| compound | symmetry | case | theory | remark | result |
|---|---|---|---|---|---|
| CuF<sub>8</sub>Sr<sub>2</sub> | #12 | fixed Ca<sub>2</sub>CuF<sub>8</sub> cell | PBEsol+DMFT | - | max. long-lived d moment (PM state) 0.854 μ_B; maximum short-time (τ = 0) d-shell moment 1.272 μ_B; QP mass enhancement 2.918 |
| CInLi | #194 | - | PET-OMAD-S (machine-learned potential) | - | wavenumber of the lowest-lying optical phonon at the Brillouin zone centre (negative if imaginary) -175.2 cm⁻¹ |
| Mn3Pd5 | P4/mmm | spins alternating (110) planes | r2SCAN | - | net spin moment 0.00 μB per atom |
| AuCoCuNi<sub>2</sub> | #99 | (001)-plane biaxial strain: +1.6% | r2SCAN | - | net spin moment 0.58 μB per atom |
| Ge<sub>6</sub>PbSi | #82 | - | r2SCAN | - | cell volume per atom 24.3 Å3/atom |
| CuO | #160 | (0001)-plane biaxial strain: +0.8% | r2SCAN | - | ε<sub>⊥</sub> (normal to the (0001) plane) -0.966 % |
| La5ScSb6 | C2/m | - | OFR2 | doubtful: it includes the strain energy of another functional's geometry | formation enthalpy -1.33 eV per atom |
| FeSi<sub>2</sub> | #225 | (111)-plane biaxial strain: +0.5% | vdW-DF-cx | - | D(E) averaged from about 0.2 eV below to about 0.2 eV above E<sub>F</sub> 0.878 states/eV per atom; average electron speed at the Fermi level 4.035 10⁵ m/s; energy relative to the unstrained structure 0.311 meV atom⁻¹; average in-plane stress (tensile positive) 0.607 GPa |